DFT results

Formula  Space group  System  Functional  Remark  Result
Au1 Cu2 Zn1  I4/mmm  -  PBEsol  -  density of states within about 0.2 eV of the Fermi level 0.286 states/eV per atom; mean Fermi velocity 11.55 10⁵ m/s; shear modulus (Hill average) 38.26 GPa; Young's modulus (Hill average) 106.0 GPa; elastic constant C11 180.3 GPa; elastic constant C12 144.8 GPa
WPtS2Se2  C2/m  -  rVV10  -  density of states within about 0.2 eV of the Fermi level 0.487 states/eV per atom; shear modulus (Hill average) 25.55 GPa; Young's modulus (Hill average) 64.92 GPa; Poisson's ratio (Hill average) 0.271
As2 Eu1 Mg2  P-3m1  -1% (0001) biaxial strain  LDA  -  density of states within about 0.2 eV of the Fermi level 0.928 states/eV per atom; spin polarisation near the Fermi level 97.84 %; largest spin moment on one atom 6.738 μB
Au1 Cd1 Ni1 Sr1  R3m  +4.5% (11-20) biaxial strain  r2SCAN+SOC  -  density of states within about 0.2 eV of the Fermi level 0.451 states/eV per atom; mean Fermi velocity 5.238 10⁵ m/s
TaRuNiAl  P4mm  -  r2SCAN  -  density of states within about 0.2 eV of the Fermi level 0.781 states/eV per atom; mean Fermi velocity 3.608 10⁵ m/s
EuAg3Ga  I4mm  -  LDA (VWN)  -  density of states within about 0.2 eV of the Fermi level 0.953 states/eV per atom; spin polarisation near the Fermi level 52.78 %; largest spin moment on one atom 6.715 μB
Cu2Sb  Fm-3m  -  OFR2  -  density of states within about 0.2 eV of the Fermi level 0.368 states/eV per atom; mean Fermi velocity 9.143 10⁵ m/s
CaZr2Ni2  I4/mmm  -  HSE06  -  density of states within about 0.2 eV of the Fermi level 0.340 states/eV per atom; shear modulus (Hill average) 37.74 GPa; Young's modulus (Hill average) 98.99 GPa; elastic constant C11 162.0 GPa; elastic constant C12 59.59 GPa; elastic constant C13 69.30 GPa
Pb2GeSn  P3m1  -0.8% biaxial strain in the (0001) plane  HSE03  -  density of states within about 0.2 eV of the Fermi level 0.129 states/eV per atom; energy relative to the unstrained cell 1.136 meV/atom; mean in-plane stress, positive in tension -0.660 GPa
Te2 V1  P-3m1  -  rVV10  -  density of states within about 0.2 eV of the Fermi level 0.877 states/eV per atom; mean Fermi velocity 1.872 10⁵ m/s; spin polarisation near the Fermi level 73.88 %; largest spin moment on one atom 1.356 μB
Ba1 La1 Te2  R-3m  +2% biaxial strain in (0001), no Poisson relaxation  HSEsol+SOC  -  density of states within about 0.2 eV of the Fermi level 0.429 states/eV per atom; mean Fermi velocity 6.016 10⁵ m/s; energy relative to the unstrained cell 8.884 meV/atom; mean in-plane stress, positive in tension 1.839 GPa
fluorite-type LaH$_{2}$  -  +3% biaxial strain in (110), no Poisson relaxation  HISS  -  density of states within about 0.2 eV of the Fermi level 0.252 states/eV per atom; mean Fermi velocity 6.485 10⁵ m/s; energy relative to the unstrained cell 13.49 meV/atom; mean in-plane stress, positive in tension 4.514 GPa
C1 Ga1 Hf2  P6$_{3}$/mmc  -  AM05  -  density of states within about 0.2 eV of the Fermi level 0.293 states/eV per atom
Al3 Ti2 W1  Cmmm  -  r2SCAN  -  density of states within about 0.2 eV of the Fermi level 0.640 states/eV per atom
Ag3 Pd5  Cmmm  +0.8% axial strain in the [010] direction  HISS  -  density of states within about 0.2 eV of the Fermi level 0.386 states/eV per atom; energy relative to the unstrained cell 0.243 meV/atom; uniaxial stress, positive in tension 0.766 GPa
Al2 V1  Cmmm  -  r2SCAN+rVV10  -  density of states within about 0.2 eV of the Fermi level 0.633 states/eV per atom; Drude plasma energy (mean over directions) 3.882 eV; resistivity times mean free path, ρλ (mean over directions) 11.82 10⁻¹⁶ Ω m²
Al1 Zn2  Cmmm  at the lattice parameters of Ag$_{2}$Al  optB86b-vdW  -  density of states within about 0.2 eV of the Fermi level 0.334 states/eV per atom
Ba2 Pd1 Rh1  R3m  +0.75% axial strain in the [1-100] direction  r2SCAN+rVV10  -  density of states within about 0.2 eV of the Fermi level 0.562 states/eV per atom; mean Fermi velocity 2.990 10⁵ m/s; energy relative to the unstrained cell 0.317 meV/atom; uniaxial stress, positive in tension 0.351 GPa
Ag1 V1  P4/nmm  at the lattice parameters of TiAg  vdW-DF  -  density of states within about 0.2 eV of the Fermi level 1.042 states/eV per atom; spin polarisation near the Fermi level 51.45 %; largest spin moment on one atom 0.972 μB
In1 Sb1 Sn1  P6$_{3}$mc  -2.4% axial strain in the [0001] direction  HSE06  doubtful  density of states within about 0.2 eV of the Fermi level 0.349 states/eV per atom
Al1 Ca3 N3  P4/mmm  -1% axial strain in the [001] direction  HSE06  -  density of states within about 0.2 eV of the Fermi level 0.131 states/eV per atom; energy relative to the unstrained cell 0.630 meV/atom; uniaxial stress, positive in tension -1.259 GPa
V2GeSn  Pmm2  -  HISS  -  density of states within about 0.2 eV of the Fermi level 0.421 states/eV per atom
Ag1 Cu1 Sb1  F-43m  -3% (001) biaxial strain  r2SCAN  -  density of states within about 0.2 eV of the Fermi level 0.333 states/eV per atom; mean Fermi velocity 9.804 10⁵ m/s; mean in-plane stress, positive in tension -2.722 GPa
C4 Nb2 Si1 Ti1  P3m1  applied [1-100]–[0001] shear of +1.5%  LDA+SOC  -  density of states within about 0.2 eV of the Fermi level 0.487 states/eV per atom